DFT results

| Crystal | Space group | Method | Mean linear thermal expansivity α (r2SCAN+U, T = 300 K) [ppm/K] | r²SCAN+U average coefficient of linear thermal expansion between 300 and 1000 K [ppm/K] | Thermodynamic Grüneisen parameter at room temperature from r2SCAN with a Hubbard U correction | (∂p/∂T)_V (300 K, r2SCAN+U) [MPa/K] |
|---|---|---|---|---|---|---|
| Y4Cr2NbSbO14 | C2/m | r2SCAN+U, quasi-harmonic to first order | 10.5 | 11.8 | 2.26 | 5.95 |